Calculated properties

## ZrGe2S5Te [Cm]
HISS results
remark: doubtful: it includes the strain energy of another functional's geometry
excess enthalpy over a mechanical mixture of P31m Ge3S5Te and P31m Zr3S5Te: 35.07 meV per atom